Simulation summary

formula	symmetry	functional	net magnetization [Bohr magnetons per atom]
NiPtCuGa	P4/nmm	r2SCAN	0.00
LiPt$_{2}$B$_{2}$	I4/mmm	PBEsol	0.00
SbOBr	Ama2	r²SCAN+D4	0.00
Rb$_{2}$PtCd	P-3m1	r2SCAN	0.00
NaLiS	P4/nmm	r2SCAN	0.00
YCo$_{3}$O$_{6}$	C2/m	r2SCAN	0.00
Li$_{2}$Si$_{5}$O$_{11}$	C2	r2SCAN	0.00
Na$_{2}$SrGeO$_{4}$	I-42m	r2SCAN	0.00
LiBiO$_{2}$	P2$_{1}$/m	r²SCAN+rVV10	0.00
Rh3Te2	Cmcm	r2SCAN	0.00
KMn2AsSe	I4mm	r2SCAN	0.00
ZrTiO$_{4}$	I-4m2	r2SCAN	0.00
Zr$_{4}$Ni$_{4}$Sn$_{3}$Sb	P-43m	r2SCAN	0.00
BaMgGe	Pnma	r2SCAN	0.00
CsBi$_{2}$CuS$_{4}$	Cmcm	r2SCAN	0.00
Li$_{2}$AlGe	F-43m	r2SCAN	0.00
LiCdInO$_{3}$	C2/c	r2SCAN	0.00
CsAgBi$_{3}$	I4mm	r2SCAN	0.00
La$_{2}$ZnNiO$_{6}$	R-3	r2SCAN	0.00
InGaSe2	Cm	rev-vdW-DF2	0.00
LiAlCl$_{4}$	Pmn2$_{1}$	r2SCAN	0.00
AgScSe2	R-3m	r²SCAN+rVV10	0.00
RbGeF3	R3m	r2SCAN	0.00
Pb$_{2}$SnI$_{2}$Cl$_{4}$	R-3m	r²SCAN+rVV10	0.00